Simulation summary

DFT (LDA) run on TiGe2, (001) film, about 11 Å thick finished: vacuum work function = 4.16 eV
HSE06@PBE run on KO3Cl phase II (space group R3m), (11-20) surface, 8.6 Å film finished: E_vac − E_CBM = 0.81 eV
DFT (LDA) run on B3 AlP finished: cell volume per atom = 20.2 Å³/atom
hybrid DFT (HSE06) run on KYS₂(11-20) surface (space group R-3m), 10.1 Å slab finished: ionization potential = 5.04 eV
DFT (PBEsol) run on FeTaO4 (space group P21/c) (remark: not the ground state) finished: E_form = -2.16 eV atom⁻¹
DFT (PBE) run on CaMg2P2O8 (space group R3m) (remark: doubtful) finished: hole conductivity effective mass (directional harmonic mean) = 2.610 m₀
DFT (PBE) run on ordered Hf₀.₅Ti₀.₅O₂ (space group Pmma), N_O (next to 3 Hf), 12.5% N substitution finished: a-axis lattice constant = 3.958 Å, cell parameter along the b axis = 3.910 Å, unit-cell edge length c = 10.20 Å, mean dopant–neighbour distance over the 3 closest atoms = 2.108 Å, volume change per atom = 1.096 %
DFT (PBEsol) run on L12 TiZn3 (space group Pm-3m), (111) surface, 6.7 Å film finished: near-Fermi-level density of states (DOS, window half-width ≈ 0.2 eV) = 0.904 states/eV per atom
DFT (PBE) run on AgCuIn4 (space group I422) finished: compression modulus = 53 GPa
r2SCAN+rVV10 run on Ta₅NbN₆ (space group Cm) (remark: doubtful) finished: near-Fermi-level density of states (DOS, window half-width ≈ 0.4 eV) = 0.100 states/eV per atom
PET-OMat-S (machine-learned potential) run on ilmenite-type LiNbO3 (space group R-3), (0001) surface, 14.2 Å film finished: γ_surf = 0.23 J/m²
DFT (PBEsol) run on ordered Mg₀.₂₅Zn₀.₇₅O (space group Pm), Al_Zn (site 2 of 3), 8.33% Al substitution finished: a-axis lattice constant = 5.196 Å, cell parameter along the b axis = 3.250 Å, unit-cell edge length c = 5.615 Å, mean dopant–neighbour distance over the 4 closest atoms = 1.802 Å, volume change per atom = -0.024 %
hybrid DFT (HSE06) run on Mg₃BrCl₅, nanosheet (remark: doubtful: it includes the strain energy of another functional's geometry) finished: mixing enthalpy ΔH_mix with respect to MgCl₂ and MgBr₂ in the same 2D structure = 2.360 meV atom⁻¹
DFT (PBEsol) run on LaTi₂BiO₆ (space group Pmm2) (remark: doubtful) finished: near-Fermi-level density of states (DOS, window half-width ≈ 0.4 eV) = 0.328 states/eV per atom, spin polarization near EF = 18.70 %
MACE-MPA-0 (machine-learned potential) run on HfNbGe2O8 (space group P422) finished: cell volume per atom = 10.3 Å³/atom
DFT (LDA) run on CuAu-ordered Al₀.₅In₀.₅As, Zn_In, substitution level 1/8 finished: calculated maximum gap around the Fermi energy = 0.639 eV, calculated E_gap (HOMO-LUMO) = 0.000 eV
DFT (PBE) run on Ti₃Nb(100) surface (space group I4/mmm), 6.0 Å slab finished: near-Fermi-level density of states (DOS, window half-width ≈ 0.2 eV) = 1.718 states/eV per atom
DFT (PBE) run on B3 AlAs(110) surface, 8.0 Å slab finished: E_vac − E_CBM = 4.20 eV; vs experiment: AlAs (F-43m): electron affinity 3.5 eV (300 K)
SevenNet-0 (machine-learned potential) run on willemite-II Si₃N₄ (space group I-43d), O_N, substitution level 1/16 finished: substitution energy E_sub = -1.25 eV
MACE-MPA-0 (machine-learned potential) run on B2NP (space group P3m1), (11-20) surface, 4.3 Å film finished: γ_surf = 0.68 J/m²
PBE+D3(BJ) run on PtTe2 (space group P-3m1), neutral H interstitial, 27-atom cell, Te-rich finished: energy of formation = 0.94 eV
HSE06@PBE run on ordered Ge₁.₅Si₁.₅N₄ (space group R3) finished: calculated maximum gap around the Fermi energy = 4.642 eV, calculated E_gap (HOMO-LUMO) = 4.642 eV
MACE-MPA-0+D3(BJ) (machine-learned potential) run on GePbN₂O (space group Cm) finished: Debye temperature ΘD from the average sound velocity = 221.9 K
DFT (PBEsol) run on ordered Sn₀.₂₅Ge₀.₇₅ (space group P-4m2) (remark: doubtful: it includes the strain energy of another functional's geometry) finished: mixing energy relative to Ge and Sn in the Fd-3m structure = 42.84 meV atom⁻¹
DFT (PBE) run on beta-MoGe₂(101) surface (space group I4/mmm), 12.4 Å slab finished: near-Fermi-level density of states (DOS, window half-width ≈ 0.2 eV) = 0.536 states/eV per atom
PET-OMat-S (machine-learned potential) run on GeBiTe₂ (space group R-3m), neutral Te_Ge, 28-atom simulation cell, with respect to the elemental phases finished: energy of formation = 0.45 eV
DFT (PBEsol) run on ordered FeTe₁.₇₅S₀.₂₅ (space group R3) (remark: doubtful: it includes the strain energy of another functional's geometry) finished: E_form = -0.17 eV atom⁻¹
DFT (LDA) run on CaGa₂(10-10) surface (space group P6₃/mmc), 11.7 Å slab (remark: doubtful: the cells may differ in a second way, such as a distortion that only some of them made, so their differences needn't come from the stated change) finished: γ_surf = 1.50 J/m²
DFT (PBE) run on ordered K₀.₅Na₀.₅Pt₂Se₁.₅S₁.₅ (space group Cm) finished: E_form = -0.62 eV atom⁻¹
HSE06@PBE run on Ga₅AlP₅As (space group P1) finished: calculated band gap Eg = 1.24 eV
TPSS run on Sr₂TiSnO₆ (space group P4/mmm) (remark: doubtful: it includes the strain energy of another functional's geometry) finished: E_form = -2.76 eV atom⁻¹
RPBE run on ordered Rb₀.₅K₀.₅HInBP₂O₉ (space group P1) (remark: doubtful: it includes the strain energy of another functional's geometry) finished: E_form = -1.98 eV atom⁻¹